Calculations on the reaction O-H* + Ru(EtCp)2 → O-Ru(EtCp)* + EtCpH (Ru(EtCp)2 = bis(ethylcyclopentadienyl)ruthenium) at a full inhibitor layer of trimethoxy(propyl)silane (bound by Si(nPr)(OMe)3 + H* → SiC5H13O2* + CH4O; 2.3 per nm²) on hydroxylated m-ZrO<sub>2</sub>(-111) slab carrying 4.5 bridging OH per nm² (1.33 nm² surface unit cell, gas-phase pressure of 10 Pa) with transition-state theory on optB88-vdW//r2SCAN+rVV10 (remark: not checked against measurements; from a constrained structure, not a true saddle; the final products' energy is unknown; with estimated vibrations) yield a log10 of the net turnover frequency in s⁻¹ at 150 °C, neglecting competing reactions of -48.4, a log10 of the net turnover frequency in s⁻¹ at 250 °C, neglecting competing reactions of -39.5 and a log10 of the net turnover frequency in s⁻¹ at 350 °C, neglecting competing reactions of -33.5.

Calculations on the reaction HfI4 → HfI3* + I* at a full inhibitor layer of trimethoxy(propyl)silane (bound by Si(nPr)(OMe)3 → SiC5H13O2* + CH2O* + ½ H2; 2.0 per nm²) on W (110), bare (1.48 nm² surface unit cell, gas-phase pressure of 10 Pa) with transition-state theory on r2SCAN+rVV10 (remark: not checked against measurements; from a constrained structure, not a true saddle; the inhibitors move aside, over an unknown barrier; the product can fall back, so it assumes a further step that takes 1 s; with estimated vibrations) yield a log10 of the net turnover frequency in s⁻¹ at 150 °C, neglecting competing reactions of -0.2, a log10 of the net turnover frequency in s⁻¹ at 250 °C, neglecting competing reactions of -2.9 and a log10 of the net turnover frequency in s⁻¹ at 350 °C, neglecting competing reactions of -4.7.

Calculations on the reaction Ru(tmm)(CO)3 → C7H5O3Ru* + H* (by C-H scission; Ru(tmm)(CO)3 = tricarbonyl(trimethylenemethane)ruthenium) at a full inhibitor layer of 1-hexyne (bound by BuCCH → C6H9* + ½ H2; 6.3 per nm²) on Ru (0001), bare (1.57 nm² surface unit cell, gas-phase pressure of 10 Pa) with transition-state theory on optB88-vdW//r2SCAN+rVV10 (remark: not checked against measurements; a structure isn't fully relaxed; from a constrained structure, not a true saddle; the final products' energy is unknown; with estimated vibrations) yield a log10 of the net turnover frequency in s⁻¹ at 150 °C, neglecting competing reactions of -88.4, a log10 of the net turnover frequency in s⁻¹ at 250 °C, neglecting competing reactions of -71.8 and a log10 of the net turnover frequency in s⁻¹ at 350 °C, neglecting competing reactions of -60.4.

With transition-state theory on HSE06-D3(BJ)//r2SCAN+rVV10, we obtain for the reaction [C2H5O]* + MoCl5 → Cl* + [C2H5O]MoCl4 at a full inhibitor layer of ethanol (bound by EtOH + OH* → C2H5O* + H2O; 4.7 per nm²) on amorphous Ta<sub>2</sub>O<sub>5</sub> with 4.7×10¹⁴ OH/cm² (1.27 nm² surface unit cell, gas-phase pressure of 10 Pa) (remark: not checked against measurements; a higher saddle may lie on the way; from a constrained structure, not a true saddle; in the adsorbed product the ligand only bridges to the surface; one patch of a glass that a learned potential made; the products lie above the transition state; the slab has a lower form; the top may be a constrained point on the way into the layer; with estimated vibrations) a log10 of the net turnover frequency in s⁻¹ at 250 °C, neglecting competing reactions of 3.4, a log10 of the net turnover frequency in s⁻¹ at 400 °C, neglecting competing reactions of 2.5 and a log10 of the net turnover frequency in s⁻¹ at 550 °C, neglecting competing reactions of 2.0.

With transition-state theory on optB88-vdW//r2SCAN+rVV10, we obtain for the reaction Ru(tmm)(CO)3 → Ru(CO)3* + tmm* (Ru(tmm)(CO)3 = tricarbonyl(trimethylenemethane)ruthenium) at a full inhibitor layer of butylamine (bound by BuNH2 → C4H10N* + ½ H2; 6.1 per nm²) on bare Cu(111) (1.48 nm² cell, gas at 10 Pa) (remark: not checked against measurements; a surface atom is drawn up, over an unknown barrier; from a constrained structure, not a true saddle; its electronic state is in doubt; the final products' energy is unknown; with estimated vibrations) a log10 of the net turnover frequency in s⁻¹ at 150 °C, neglecting competing reactions of -31.9, a log10 of the net turnover frequency in s⁻¹ at 250 °C, neglecting competing reactions of -25.9 and a log10 of the net turnover frequency in s⁻¹ at 350 °C, neglecting competing reactions of -21.8.

With transition-state theory on r2SCAN+rVV10, we obtain for the reaction O-H* + Ru(acac)3 → O-Ru(acac)2* + Hacac (Ru(acac)3 = tris(acetylacetonato)ruthenium) at a full inhibitor layer of acetic acid (bound by AcOH + OH* → C2H3O2* + H2O; 3.4 per nm²) on amorphous SiO<sub>2</sub> with 4.1×10¹⁴ OH/cm² (1.45 nm² surface unit cell, gas-phase pressure of 10 Pa) (remark: not checked against measurements; an unconfirmed saddle; crowded by its periodic images; one patch of a glass that a learned potential made; the slab has a lower form; with estimated vibrations) a log10 of the net turnover frequency in s⁻¹ at 150 °C, neglecting competing reactions of -19.2, a log10 of the net turnover frequency in s⁻¹ at 250 °C, neglecting competing reactions of -16.5 and a log10 of the net turnover frequency in s⁻¹ at 350 °C, neglecting competing reactions of -14.6.

Calculations on the reaction O-H* + MoCp2H2 → O-MoH(C5H5)2* + H2 (MoCp2H2 = bis(cyclopentadienyl)dihydridomolybdenum) on Cu<sub>2</sub>O(100) with bridging OH at an areal density of 5.6/nm², standing in for copper's native oxide (1.43 nm² surface unit cell, gas-phase pressure of 10 Pa) with transition-state theory on HSE06-D3(BJ)//r2SCAN+rVV10 (remark: r2SCAN+rVV10 missed its lab check on sticking probabilities; a higher saddle may lie on the way; an unconfirmed saddle; with estimated vibrations) yield a log10 of the net turnover frequency in s⁻¹ at 150 °C, neglecting competing reactions of -20.4, a log10 of the net turnover frequency in s⁻¹ at 250 °C, neglecting competing reactions of -16.5, a log10 of the net turnover frequency in s⁻¹ at 350 °C, neglecting competing reactions of -14.0 and a log10 of the net turnover frequency in s⁻¹ at 450 °C, neglecting competing reactions of -12.1.

Calculations on the reaction O-H* + MoCl5 → O-MoCl4* + HCl at a full inhibitor layer of butylphosphonic acid (bound by BuPO3H2 + OH* → PC4H10O3* + H2O; 1.4 per nm²), less one molecule per cell, on amorphous WO3 with 4.1 OH per nm² (a model of tungsten's native oxide) (1.46 nm² cell, gas at 10 Pa) with transition-state theory on r2SCAN+rVV10 (remark: not checked against measurements; one patch of a glass that a learned potential made; with estimated vibrations) yield a log10 of the net turnover frequency in s⁻¹ at 250 °C, neglecting competing reactions of 2.8, a log10 of the net turnover frequency in s⁻¹ at 400 °C, neglecting competing reactions of 2.0 and a log10 of the net turnover frequency in s⁻¹ at 550 °C, neglecting competing reactions of 1.5.

With transition-state theory on rev-vdW-DF2//r2SCAN+rVV10, we obtain for the reaction O-H* + HfI4 → O-HfI3* + HI on β-Si3N4(0001) with 6.0 OH and 6.0 NH per nm² (1.50 nm² cell, gas at 10 Pa) (remark: this method missed its lab check on sticking probabilities; a lower path may exist; includes a surface proton's move; the slab has a lower form) a log10 of the net turnover frequency in s⁻¹ at 150 °C, neglecting competing reactions of -3.3, a log10 of the net turnover frequency in s⁻¹ at 250 °C, neglecting competing reactions of -2.8, a log10 of the net turnover frequency in s⁻¹ at 350 °C, neglecting competing reactions of -2.6 and a log10 of the net turnover frequency in s⁻¹ at 450 °C, neglecting competing reactions of -2.3.

Calculations on the reaction Mo(CO)5* + H2 → Mo(CO)4(H2)* + CO on AlN(0001), with NH2 on three in four of the top Al atoms and NH3 on the rest, carrying the product of Mo(CO)6 → Mo(CO)5* + CO (1.00 nm² surface unit cell, gas-phase pressure of 10 Pa) with transition-state theory on HSE06-D3(BJ)//r2SCAN+rVV10 (remark: not checked against measurements; a lower path may exist; the ligand could probably leave far faster unaided; the polar slab has an unscreened field; the saddle may be that of another motion) yield a log10 of the net turnover frequency in s⁻¹ at 150 °C, neglecting competing reactions of -8.1, a log10 of the net turnover frequency in s⁻¹ at 250 °C, neglecting competing reactions of -5.1, a log10 of the net turnover frequency in s⁻¹ at 350 °C, neglecting competing reactions of -3.1 and a log10 of the net turnover frequency in s⁻¹ at 450 °C, neglecting competing reactions of -1.7.

Calculations on the reaction Si-H* + HfCp2Me2 → Si-Me* + HfH(C5H5)2Me (HfCp2Me2 = bis(cyclopentadienyl)dimethylhafnium) on H-passivated Si(100)-2×1 with each dimer atom bonded to one H (1.18 nm² surface unit cell, gas-phase pressure of 10 Pa) with transition-state theory on optB88-vdW//r2SCAN+rVV10 (remark: r2SCAN+rVV10 missed its lab check on sticking probabilities; with estimated vibrations) yield a log10 of the net turnover frequency in s⁻¹ at 150 °C, neglecting competing reactions of -9.1, a log10 of the net turnover frequency in s⁻¹ at 250 °C, neglecting competing reactions of -7.9, a log10 of the net turnover frequency in s⁻¹ at 350 °C, neglecting competing reactions of -7.0 and a log10 of the net turnover frequency in s⁻¹ at 450 °C, neglecting competing reactions of -6.4.

Calculations on the reaction [C2H3O2]* + Ru(EtCp)2 → EtCp* + [C2H3O2]Ru(EtCp)* (Ru(EtCp)2 = bis(ethylcyclopentadienyl)ruthenium) at a full inhibitor layer of acetic acid (bound by AcOH → C2H3O2* + ½ H2; 5.6 per nm²) on clean TiN(100) surface (1.78 nm² surface unit cell, gas-phase pressure of 10 Pa) with transition-state theory on rev-vdW-DF2//r2SCAN+rVV10 (remark: not checked against measurements; from a constrained structure, not a true saddle; the final products' energy is unknown; with estimated vibrations) yield a log10 of the net turnover frequency in s⁻¹ at 150 °C, neglecting competing reactions of -56.4, a log10 of the net turnover frequency in s⁻¹ at 250 °C, neglecting competing reactions of -45.8 and a log10 of the net turnover frequency in s⁻¹ at 350 °C, neglecting competing reactions of -38.5.